Calculated properties

1. RhAl2Cu2 (P4/m), 1:1 superlattice: DFT-LDA calculated E_gap 0.00 eV
2. SrCaO2 (P-3m1), 3:3 superlattice: HSE calculated E_gap 4.82 eV
3. IrCo3 (Imm2): r²SCAN calculated E_gap 0.00 eV
4. Ca4LaLuGe2N2 (P4/mmm), 1 + 1 superlattice: r²SCAN calculated E_gap 0.00 eV
5. LaNi (P6_3/mmc): sX-LDA calculated E_gap 0.00 eV; vs experimental value: LaNi (Cmcm): band gap = 0 eV (a metal, no gap)
6. CdTi2C (R-3m): r²SCAN calculated E_gap 0.00 eV
7. SrRhNiBiSb (P4/nmm), 1:1 superlattice: GGA-PBEsol calculated E_gap 0.00 eV
8. Cu3Ir (P6_3/mmc): OFR2 calculated E_gap 0.00 eV
9. ZnSnTe2 (P-3m1), 3 + 3 superlattice: r²SCAN calculated E_gap 0.00 eV
10. NbSeS (P3m1), 3:3 superlattice: OFR2 calculated E_gap 0.00 eV
11. Sc2SbS (R-3m): MS2 calculated E_gap 0.00 eV
12. Ru2NiPt8Au (Pmm2), 2 + 2 superlattice: GGA-PBEsol calculated E_gap 0.00 eV
13. GaAlSeS, 2D slab, 2L, parallel, top-layer Se over bottom-layer S: HISS calculated E_gap 2.50 eV
14. HfZr3Ti3In (P-6m2), 1:1 superlattice: mBEEF calculated E_gap 0.00 eV
15. Ca2CdZnS4 (Pmm2): SCAN0 calculated E_gap 4.01 eV
16. Cu2InAlS2Te2 (P1): AM05 calculated E_gap 0.76 eV